crystal	space group	method	remark	heat of formation [eV/atom]
Ba1 K2 Mo1 O8 W1	R3m	WC	-	-2.55
LiAg	Fd-3m	rSCAN	doubtful: it includes the strain energy of another functional's geometry	-0.12